Simulation summary

Task: estimate the HSE06 ΔSCF on r²SCAN+rVV10 geometries result for a surface Zr atom (bonded to 6 O, and to C of the adsorbate; 1.6 Å below the adsorbate-free surface's top heavy atom) beside intact adsorbed pyrrole on hydroxylated m-ZrO₂(1̄11) slab with 4.5 bridge-bonded OH per nm² of surface (coverage 0.75 per nm²) (remark: its lab check passed, but had no case like this; less sure for a transition metal in a compound).
Answer: XPS chemical shift of Zr 3d5/2 from the substrate component -0.24 eV